Calculated properties

Compound, Case, Method, Remark, Result
Ge(111) with one H on each top Ge atom, "etch step (*Ge)3GeI + I2(g) → (*Ge)2GeI2 + *GeI (I2 breaking the Ge-Ge back bond), 1.25 nm² slab cell", HSE06-D3(BJ)//r2SCAN+rVV10, not checked against measurements, adsorption energy before reaction (negative if bound) -0.58 eV
Ge(001) surface with a 2×1 surface unit cell and H termination, "reaction GeCl2(g) + H* → GeHCl2* (insertion in a surface bond) at a surface Sn atom next to Ge, in-plane supercell area 2.56 nm²", ωB97M-V//r2SCAN+rVV10, not checked against measurements, adsorption energy before reaction (negative if bound) -0.72 eV; reaction energy (from the separated reactants to the product) -1.20 eV
clean InAs(110), "etch step *InF + F2(g) → *InF-F + F (on 1 As), where F is shared with In (F2 splitting its F-F bond; once the site has reacted with 1 F2), 1.57 nm² slab cell", r2SCAN+rVV10, not checked against measurements, adsorption energy before reaction (negative if bound) -0.23 eV; reaction energy (from the separated reactants to the product) -5.62 eV
"hydroxylated α-cristobalite SiO2(101) (single silanols, 4.9 OH/nm²)", "reaction O-Ge(OMe)3* + Te(SiMe3)2 → O-Ge(OMe)2(Te(SiMe3))* + SiMe3(OMe) (ligand swap with a co-reactant; following O-H* + Ge(OMe)4 → O-Ge(OMe)3* + MeOH; the grafted Ge is bonded to one O of the surface), A_cell = 1.63 nm²", RPBE//r2SCAN+rVV10, not checked against measurements, "adsorption energy before reaction (negative if bound) 0.52 eV; reaction energy (from the separated reactants to the separated products) -0.58 eV; reaction energy (from the separated reactants to the separated products, at the best site found) -0.60 eV; reaction energy (from the separated reactants to the adsorbed products, before desorption) -0.26 eV; desorption energy of the gaseous product -0.32 eV"
bare α-Al2O3(0001), "reaction SiH2(NHtBu)2 → SiH2(NHtBu)* + NHtBu* (dissociative adsorption), A_cell = 1.37 nm²", rev-vdW-DF2//r2SCAN+rVV10, not checked against measurements; includes a rearrangement of the surface; that state lies past the path's highest saddle, adsorption energy before reaction (negative if bound) -3.04 eV
clean GaN(10-10), "reaction H2 → H* + H* (dissociative adsorption), in-plane supercell area 0.99 nm²", ωB97M-V//r2SCAN+rVV10, not checked against measurements, "adsorption energy before reaction (negative if bound) -0.19 eV; reaction energy (from the separated reactants to the product) -1.52 eV; reaction energy (from the separated reactants to the product, at the best site found) -2.01 eV"
"m-ZrO2(-111), clean surface", "ligand transfer O* + Htfac → O-H* + tfac* (tfac = trifluoroacetylacetonate), which hands tfac to a top Zr atom (originally bonded to 6 O), 1.33 nm² slab cell", r2SCAN+rVV10, not checked against measurements, "adsorption energy before reaction (negative if bound) -1.42 eV; reaction energy (from the separated reactants to the product) -2.46 eV; reaction energy (from the separated reactants to the product, in the surface's lowest form found) -2.80 eV"
clean amorphous InGaZnO4 surface, "reaction AlMe2(OiPr) → AlMe(OiPr)* + Me* (dissociative adsorption), A_cell = 1.16 nm²", rev-vdW-DF2//r2SCAN+rVV10, not checked against measurements; one patch of a glass that a learned potential made, "adsorption energy before reaction (negative if bound) -2.97 eV; reaction energy (from the separated reactants to the product) -2.64 eV; reaction energy (from the separated reactants to the product, at the best site found) -4.15 eV"
Si(100)-(2×1) passivated with one Cl per dimer atom (two per dimer), "etch step (*Si)SiCl3 + Br(g) → *Si• + SiBrCl3(g) (Br• breaking the last Si-Si back bond; once the site has reacted with 2 Cl2), 1.18 nm² slab cell", HSE06-D3(BJ)//r2SCAN+rVV10 with a CCSD(T) cluster correction, not checked against measurements; includes the strain of a crowded layer; without the halogen atom's spin-orbit coupling, adsorption energy before reaction (negative if bound) -0.20 eV
InF3(01-12), "ligand transfer F* + Ga(CH3)3 → CH3* + GaF(CH3)2, which hands CH3 to a top In atom (originally bonded to 6 F), 1.17 nm² cell", r2SCAN+rVV10, not checked against measurements; a ligand has nearly transferred in the adsorbed state, adsorption energy before reaction (negative if bound) -1.39 eV
amorphous Si3N4 surface terminated with 4.3 NH2 and 4.3 NH per nm², "etch step (*N)2SiF2 + HF(g) → (*N)SiF3 + *NH (HF breaking the Si-N back bond, with a neighbouring group of the surface as the proton's relay; once the site has reacted with 1 HF), fourfold-coordinated Si, initially 1.59/1.61 Å from its F neighbors and 1.73/1.75 Å from its N neighbors, 1.73 Å bond dissociates, 1.16 nm² simulation cell", rev-vdW-DF2//r2SCAN+rVV10, "not checked against measurements; a proton is already shared or passed in the adsorbed state; one patch of a glass that a learned potential made; one site of one small amorphous model; the surface is metastable, as it has a lower form", adsorption energy before reaction (negative if bound) -0.71 eV
pristine rutile TiO2(110), "ligand transfer O* + BF3 → O-BF2* + F*, which hands F to a top Ti atom (originally bonded to 5 O), 1.15 nm² slab cell", r2SCAN+rVV10, not checked against measurements; sensitive to the slab's thickness, "adsorption energy before reaction (negative if bound) -1.14 eV; reaction energy (from the separated reactants to the product) -1.52 eV; reaction energy (from the separated reactants to the product, at the best site found) -1.58 eV"
"Si0.5Ge0.5(100) with Si–Ge dimers carrying OH on Si and H on Ge, on alternate sides of the row", "etch step (*GeH)(*Si)2Si(OH) + HCl(g) → (*GeH)(*Si)SiCl(OH) + *SiH (HCl breaking the Si-Si back bond), initial-state d(Si–O) = 1.66 Å, d(Si–Si) = 2.35, 2.37 Å, d(Si–Ge) = 2.47 Å, 1.22 nm² surface cell", r2SCAN+rVV10, not checked against measurements; one random arrangement of the alloy, adsorption energy before reaction (negative if bound) -0.47 eV; reaction energy (from the separated reactants to the product) -0.67 eV
otherwise clean mixed-dimer InP(001)-(2×4) surface, "reaction H2(g) + Cl* → H* + HCl(g) (exchange with a surface group; the molecule's H atom bonds to the surface group's Cl atom, and the rest of the molecule stays on the surface) at a surface In atom, neighbouring P capped by H, 2.77 nm² simulation cell", rev-vdW-DF2//r2SCAN+rVV10, not checked against measurements, "adsorption energy before reaction (negative if bound) -0.06 eV; reaction energy (from the separated reactants to the separated products) 1.19 eV; reaction energy (from the separated reactants to the adsorbed products, before desorption) 0.97 eV; desorption energy of the gaseous product 0.22 eV"
"hydroxylated HfO2 (monoclinic) (-111), 2.3 terminal + 2.3 bridging OH/nm^2", "reaction Ni(CO)4 → Ni(CO)3* + CO (neutral ligand's displacement), in-plane supercell area 1.31 nm²", rev-vdW-DF2//r2SCAN+rVV10, not checked against measurements, "adsorption energy before reaction (negative if bound) -0.54 eV; reaction energy (from the separated reactants to the separated products) 0.49 eV; reaction energy (from the separated reactants to the separated products, at the best site found) 0.35 eV; reaction energy (from the separated reactants to the adsorbed products, before desorption) -0.02 eV; desorption energy of the gaseous product 0.51 eV"
clean GaAs(001)-β2(2×4), "reaction CCl4(g) → CCl3* + Cl* (dissociative adsorption; CCl3 goes to the As atom and Cl to the Ga atom) at a threefold atom at the trench's edge and the dimer atom that it bears (bare Ga and bare As), 2.55 nm² cell", rev-vdW-DF2//r2SCAN+rVV10, not checked against measurements; a carrier lies partly on the slab's underside, adsorption energy before reaction (negative if bound) -0.46 eV; reaction energy (from the separated reactants to the product) -1.98 eV